- ScInB2O6 (R-3), (1,1) superlattice: MACE-MPA-0 (machine-learned potential) Debye temperature (elastic) 615.5 K
- Bi2AlRuO6 (R3), (1,1) superlattice: MACE-MPA-0 (machine-learned potential) Debye temperature (elastic) 311.1 K
- ordered AlP0.5As0.5 (R3m): DFT-PBEsol Debye temperature (elastic) 442.8 K
- Sr2HfTaO6 (P4/mmm), (1,1) superlattice: DFT-PBEsol Debye temperature (elastic) 473.2 K
- PdNiGeSi (Pmm2): SevenNet-0 (machine-learned potential) Debye temperature (elastic) 242.9 K
- Cs2CdPbBr6 (P4/mmm), (1,1) superlattice: DFT-PBEsol Debye temperature (elastic) 143.9 K
- NaAuO (Cmme): SevenNet-l3i5 (machine-learned potential) Debye temperature (elastic) 120.3 K
- CdHg2Zn3S6 (Cm): Stillinger-Weber (force field) Debye temperature (elastic) 280.7 K